According to HSE06, monoclinic In3GaP3As (space group Cm) (biaxially strained by +1.2% in the (001) plane) has a distance from In to its farthest first-shell neighbor of 2.635 Å and a (001) out-of-plane strain of -0.985 %.

At the MACE-MPA-0 (machine-learned potential) level, tetragonal YHfAl (space group P4/nmm) shows a Hill shear modulus of 27.85 GPa, a Young's modulus E in the Hill approximation of 74.38 GPa, a single-crystal elastic constant C11 of 90.57 GPa, a single-crystal elastic constant C12 of 70.65 GPa, a single-crystal elastic constant C13 of 56.63 GPa and a single-crystal elastic constant C33 of 132.6 GPa.